First-principles data

Task: estimate the DFT (PBEsol) result for SrCeO3 in P3m1 (-3% biaxial strain in the (0001) plane, other dimensions held) (remark: doubtful).
Answer: hole mass (harmonic mean over directions) 4.103 m_e

Q: What does r2SCAN meta-GGA give for PbSrHf2O6 in P4/mmm (on the lattice of BaSrHf2O6) (remark: doubtful)?
A: The hole mass (harmonic mean over directions) is 1.521 m_e.

Q: What does DFT (PBEsol) give for CsAsBr4 in Cmmm (remark: doubtful)?
A: The hole mass (harmonic mean over directions) is 1.373 m_e.

Task: estimate the rev-vdW-DF2 result for anhydrous lithium hydroxide (LiOH) in P4/nmm, no. 129 (ε_biax = +2% in the (001) plane, all other strains zero).
Answer: hole mass (harmonic mean over directions) 1.933 m_e, energy relative to the unstrained cell 1.095 meV/atom and mean in-plane stress, positive in tension 1.596 GPa

Q: What does optB88-vdW give for Sn₂Pt₂S₇Se in Cm, no. 8 (uniaxially strained by +3% along [100], zero transverse strain)?
A: The hole mass (harmonic mean over directions) is 1.066 m_e.

Task: estimate the r2SCAN meta-GGA result for lead zirconate titanate 50/50 (Pb₂ZrTiO₆) in Amm2, no. 38 (remark: doubtful).
Answer: hole mass (harmonic mean over directions) 0.622 m_e

Task: estimate the DFT (PBEsol) result for CSi₃O₈ in Cmmm, no. 65.
Answer: hole mass (harmonic mean over directions) 1.355 m_e

Task: estimate the DFT (PBEsol) result for RbAgO in P4/nmm, no. 129 (remark: doubtful).
Answer: hole mass (harmonic mean over directions) 2.779 m_e

Q: What does TPSS give for CsHgAs₃O₆ in R3, no. 146 ((0001)-plane biaxial strain: +2%)?
A: The hole mass (harmonic mean over directions) is 0.955 m_e.

Q: What does r2SCAN meta-GGA give for iron trigallide (FeGa₃) in P4₂/mnm, no. 136 ((001)-plane biaxial strain: +2%)?
A: The hole mass (harmonic mean over directions) is 0.854 m_e, the energy relative to the unstrained cell is 7.483 meV/atom and the mean in-plane stress, positive in tension is 3.804 GPa.

Task: estimate the DFT (PBEsol) result for Si3Ge7 in R3m.
Answer: hole mass (harmonic mean over directions) 0.090 m_e

Q: What does GFN1-xTB (tight binding) give for ordered Sn₀.₁Si₀.₄Ge₀.₅ in I-4, no. 82 (under uniaxial strain of -1% in the [100] direction)?
A: The hole mass (harmonic mean over directions) is 0.218 m_e, the energy relative to the unstrained cell is 0.594 meV/atom and the uniaxial stress, positive in tension is -0.784 GPa.

Q: What does LDA (VWN) give for Ga₂AlN₃ in P3m1, no. 156?
A: The hole mass (harmonic mean over directions) is 0.495 m_e.

Q: What does revPBE give for In4TeSe2S in Cm?
A: The hole mass (harmonic mean over directions) is 0.625 m_e.

Q: What does revTPSS give for Ge₂ZrTiO₆ in P4mm, no. 99?
A: The hole mass (harmonic mean over directions) is 0.606 m_e.

Q: What does PBE+D4 give for ordered Na₀.₅Li₀.₅Cl in Amm2, no. 38 (remark: doubtful)?
A: The hole mass (harmonic mean over directions) is 1.651 m_e.